At the PET-OMAD-S (machine-learned potential) level, Ga$_5$AlAs$_2$Sb$_4$ in P3m1 shows a formation enthalpy of -0.16 eV atom⁻¹.
According to rev-vdW-DF2, Nb$_8$Ga in Fmmm (remark: doubtful: it includes the strain energy of another functional's geometry) has a formation enthalpy of -0.04 eV atom⁻¹.
At the HSE level, ThTeF2 in Pmmn shows a formation enthalpy of -3.17 eV atom⁻¹.
At the r2SCAN+SOC level, In$_2$Ga$_3$P$_3$As$_2$ in R3m (remark: doubtful: it includes the strain energy of another functional's geometry) shows a formation enthalpy of -0.41 eV atom⁻¹.
At the r²SCAN level, K$_2$NaRhH$_6$ in P$\bar{3}$m1 shows a formation enthalpy of -0.41 eV atom⁻¹.
According to DFT-LDA, CaInSnH in P3m1 has a formation enthalpy of -0.38 eV atom⁻¹.
According to PET-OMAD-S (machine-learned potential), Hf$_2$TaAlC$_4$ in Pmmm has a formation enthalpy of -0.55 eV atom⁻¹.
At the RPA@r2SCAN level, Sr2ScPO6 in Fm-3m shows a formation enthalpy of -3.13 eV atom⁻¹.
At the HSE level, TiW$_2$CN$_2$ in Amm2 (remark: doubtful: it includes the strain energy of another functional's geometry) shows a formation enthalpy of -0.55 eV atom⁻¹.
At the HSE level, Sr$_2$ThLi$_2$S$_5$ in C2/m shows a formation enthalpy of -2.03 eV atom⁻¹.
According to DFT-LDA, Al$_2$InGaTe$_2$SeS in Cm has a formation enthalpy of -0.52 eV atom⁻¹.
According to MS2, TaPtGa in F-43m has a formation enthalpy of -0.58 eV atom⁻¹.